First-principles data

| formula | space group | system | theory | phonon-limited resistivity at 77 K by Ziman's formula in r2SCAN, with any correction for spin-orbit coupling [μΩ cm] |
|---|---|---|---|---|
| HfRhGe | P-62m, #189 | - | the Boltzmann equation for a metal (r2SCAN, scaled by Ziman's formula, with PBEsol's spin-orbit correction) | 20.98 |
| LaThN2 | R-3m, #166 | - | the Boltzmann equation for a metal (r2SCAN, scaled by Ziman's formula, with PBEsol's spin-orbit correction) | 2.39 |
| WAl | P4/nmm, #129 | - | the Boltzmann equation for a metal (r2SCAN, scaled by Ziman's formula, with PBEsol's spin-orbit correction) | 2.21 |
| SrCa2Ir | Cmcm, #63 | - | the Boltzmann equation for a metal (r2SCAN, scaled by Ziman's formula, with PBEsol's spin-orbit correction) | 7.13 |
| YPt2B2C | I4/mmm, #139 | - | the Boltzmann equation for a metal (r2SCAN, scaled by Ziman's formula, with PBEsol's spin-orbit correction) | 7.40 |
| Pd2PtAg | Cmmm, #65 | - | the Boltzmann equation for a metal (r2SCAN, scaled by Ziman's formula, with PBEsol's spin-orbit correction) | 2.18 |
| TiTa6Nb2 | P-3m1, #164 | - | the Boltzmann equation for a metal (r2SCAN, scaled by Ziman's formula, with PBEsol's spin-orbit correction) | 11.59 |
| Mg2PtSi | P6_3/mmc, #194 | - | the Boltzmann equation for a metal (r2SCAN, scaled by Ziman's formula, with PBEsol's spin-orbit correction) | 1.98 |
| Hf2Nb2C3 | R-3m, #166 | spin-orbit: if heavy | the Boltzmann equation for a metal (r2SCAN, scaled by Ziman's formula, with PBEsol's spin-orbit correction) | 1.93 |
| TlSn4Se8 | R-3m, #166 | - | the Boltzmann equation for a metal (r2SCAN, scaled by Ziman's formula, with PBEsol's spin-orbit correction) | 37.33 |
| Ti3SnN2 | P6_3/mmc, #194 | - | the Boltzmann equation for a metal (r2SCAN, scaled by Ziman's formula, with PBEsol's spin-orbit correction) | 5.34 |
| Ta2Si | Pnma, #62 | spin-orbit: if heavy | the Boltzmann equation for a metal (r2SCAN, scaled by Ziman's formula, with PBEsol's spin-orbit correction) | 5.46 |